First-principles data

| Compound | Case | Functional | Remark | Result |
|---|---|---|---|---|
| the gas-phase dissociation SbOBr3⁺ → SbOBr2 + Br⁺ | - | ωB97M-V//ωB97X-D3(BJ) | not checked against measurements | energy change on dissociation at 0 K 4.02 eV |
| reaction Ru(EtCp)(dmpd)* → Ru(CH3C(CH)CHC(CH2)CH3)(EtCp)* + H* on Ru(0001) precovered with 5.0 H per nm² | 1.59 nm² cell, dmpd: 2,4-dimethylpentadienyl | rev-vdW-DF2 | the search may have missed a lower arrangement of the layer | TS C···H distance (bond cleavage) 1.42 Å; rigid-slab imaginary frequency at the first-order saddle point, given as a positive number 472 cm^-1; net adsorbate charge at the transition state from Bader analysis -0.21 e; E_ZPE(TS) − E_ZPE(IS) -0.24 eV |
| insertion NbCl5(g) + SiCl2(g) → Nb(SiCl3)Cl4(g) | - | ωB97X-D3(BJ) | - | S(products) − S(reactants) at 298 K and 1 bar -171.2 J/(mol K); zero-point vibrational energy contribution to the heat of reaction 6.3 kJ/mol |
| Zr(N(CH3)2)4 adsorbed on Si-terminated ZrSi2(021) (axes c < a < b) | - | optB88-vdW//rev-vdW-DF2 | the same calculation in rev-vdW-DF2 missed its lab check on binding energies | harmonic ΔG_ads at 200 °C, 10 Pa -0.37 eV; harmonic ΔG_ads at 300 °C, 10 Pa 0.02 eV; harmonic ΔG_ads at 400 °C, 10 Pa 0.41 eV |
| AlHI* dissociation to AlH* + I* at the (110) surface of molybdenum | - | harmonic transition-state theory on r2SCAN+rVV10//rev-vdW-DF2 | the same calculation in rev-vdW-DF2 missed its lab check on barriers | log10(k_rev/s⁻¹) at 300 °C, per site at unit coverages 8.5 |
| amorphous Si3N4 with surface densities of 4.3 NH2 and 4.3 NH per nm² | (cyclopentadienyl)tris(dimethylamido)hafnium adsorbed on a full inhibitor layer of methanesulfonic acid (bound by MeSO3H + NH2* → CH3SO3* + NH3; 3.4 per nm²), less one molecule per cell,, 1.16 nm² cell | transition-state theory on HSE06-D3(BJ)//r2SCAN+rVV10 | not checked against measurements; one patch of a glass that a learned potential made; the slab has a lower form; with estimated vibrations | Arrhenius E_des for intact molecular desorption at 250 °C 0.98 eV; log10[k_des,mol (s⁻¹)] at 150 °C 7.5; log10[k_des,mol (s⁻¹)] at 250 °C 9.7; log10[k_des,mol (s⁻¹)] at 350 °C 11.2 |
| gaseous GaPhCl2 | name: dichloro(phenyl)gallium | ωB97M-V//ωB97X-D3(BJ) | not checked against measurements | VIE 9.61 eV; ionization energy (adiabatic) 9.29 eV; vertical electron affinity 0.20 eV; EA_ad 1.27 eV; vertical detachment energy (VDE) of the anion 2.48 eV |
| amorphous In-Ga-O with In:Ga = 1:5 | H atom (neighbours Ga at 2.07 Å (which has 5 O), Ga at 2.07 Å (4 O); nearest O at 2.23 and 2.26 Å) with the most spin in its sphere at interstitial H (charge 0; as H on metal; nearest metals Ga at 2.1 Å, Ga at 2.1 Å, Ga at 2.6 Å, Ga at 3.0 Å and Ga at 3.1 Å) | HSE06 on r2SCAN geometries | a learned potential made the glass; this form is never the stable one in HSE06 | ¹H Fermi contact hyperfine coupling 1214 MHz; smallest-magnitude principal value of the ¹H hyperfine tensor 1208 MHz; intermediate-magnitude principal value of the ¹H hyperfine tensor 1215 MHz; ¹H hyperfine coupling tensor principal component (largest in magnitude) 1220 MHz |